zinc-blende GaBi in F-43m
functional: PBE
density of states within about 0.2 eV of the Fermi energy: 0.126 states/eV per atom